Calculated properties

DFT (r2SCAN) predicts that Cs2NiAs2 in I4/mmm has an enthalpy of formation of -0.37 eV atom⁻¹.
r2SCAN+rVV10 gives Bi2AuO2I3 in P4/nmm a ρ of 8.29 g/cc, an energy relative to competing phases of 43 meV atom⁻¹ and an energy of cohesion of 3.16 eV atom⁻¹.